DFT results

- tungsten carbide W<sub>2</sub>C [P-31m, No. 162], In impurity, rich limits set by the pure elements or spontaneous vacancies, ignoring other compounds: optB86b-vdW on r2SCAN geometries (remark: the same calculation in r2SCAN missed its lab check; this route is in doubt) activation energy for W-vacancy-mediated diffusion at equilibrium under W-rich conditions, referenced to the most stable site 4.41 eV, equilibrium activation energy for diffusion by the W vacancy mechanism, relative to its most stable site (C-rich limit) 4.33 eV